- orthorhombic TiGaSi [Cmcm]: GGA-PBEsol magnetic moment 0.00 μB/atom
- trigonal BaMnTeO6 [P312]: r²SCAN magnetic moment 0.00 μB/atom
- cubic Mg2Si [Fm-3m]: r²SCAN magnetic moment 0.00 μB/atom
- monoclinic Zn3Mo2O9 [P2_1/m]: r²SCAN+U magnetic moment 0.00 μB/atom
- Sr4ZrTi3O12 [I4mm]: r²SCAN magnetic moment 0.00 μB/atom
- trigonal NbVInC [P-3m1]: GGA-PBEsol magnetic moment 0.00 μB/atom
- La3Cu2In3 [Cmcm]: r²SCAN magnetic moment 0.00 μB/atom
- ScZrPb [P4/nmm]: r²SCAN magnetic moment 0.00 μB/atom
- cubic CeSn3 [Pm-3m]: r²SCAN (remark: the magnetic order is undecided) magnetic moment 0.26 μB/atom
- cubic Mo3Zn3N [Fd-3m]: HSE06 magnetic moment 0.05 μB/atom
- wolframite-type MgMoO4 [P2/c]: r²SCAN magnetic moment 0.00 μB/atom
- orthorhombic Sr7TiN6 [Pbcn]: r²SCAN magnetic moment 0.00 μB/atom
- bridgmanite (MgSiO3) [Pnma]: r²SCAN magnetic moment 0.00 μB/atom
- rhombohedral CuMnCl3 [R-3]: r²SCAN+U+rVV10 magnetic moment 0.00 μB/atom
- Th2S3-type Ti2O3: r²SCANh magnetic moment 0.00 μB/atom
- Co2ZrO6 [P-31m]: r²SCAN magnetic moment 0.22 μB/atom
- Ce2CO [I41/amd]: r²SCAN magnetic moment 0.34 μB/atom
- orthorhombic La3ZnSn2 [Cmcm]: r²SCAN+rVV10 magnetic moment 0.23 μB/atom
- rhombohedral Bi4Te5S [R-3m]: r²SCAN+rVV10 magnetic moment 0.00 μB/atom
- orthorhombic CaRh2O4 [Pnma]: r²SCAN0 magnetic moment 0.00 μB/atom
- triclinic Gd3CuO6 [P-1]: r²SCAN+U magnetic moment 0.00 μB/atom
- Li5PSe4Cl2 [Cm]: rev-vdW-DF2 magnetic moment 0.00 μB/atom
- Ca2Ga2O5 [Pbca]: r²SCAN magnetic moment 0.00 μB/atom
- Ni2Mn3O8 [C2/m]: r²SCAN+U+rVV10 magnetic moment 0.38 μB/atom
- Ca2PdGa3 [Cm]: r²SCAN magnetic moment 0.00 μB/atom
- rhombohedral ScSbO3 [R3m]: r²SCAN magnetic moment 0.00 μB/atom
- tetragonal LiAg3 [I4/mmm]: r²SCAN magnetic moment 0.00 μB/atom
- monoclinic LuYO2(O2) [Cm]: r²SCAN+rVV10 magnetic moment 0.00 μB/atom
- rhombohedral La2Mg2Al15 [R-3m]: r²SCAN magnetic moment 0.00 μB/atom
- tetragonal SrAu2O4 [I4_1/a]: HSE06 magnetic moment 0.00 μB/atom
- orthorhombic Sc6Ni2Al [Immm]: r²SCAN magnetic moment 0.00 μB/atom
- trigonal Ho2SnI2 [P-3m1]: r²SCAN+rVV10 (remark: 4f moments left out) magnetic moment 0.00 μB/atom